Calculated properties

## Pt4CuAl3 in P4/mmm
MACE-MPA-0 (machine-learned potential) results
C11: 148.1 GPa
C12: 207.2 GPa
C13: 158.1 GPa
C33: 325.7 GPa
C44: 70.88 GPa

## Ta2TiIr in Fm-3m
PBEsol+DMFT results
maximum long-time d-shell magnetic moment in the paramagnetic phase: 0.180 μ_B
largest instantaneous d-shell magnetic moment: 1.642 μ_B
quasiparticle mass enhancement: 1.117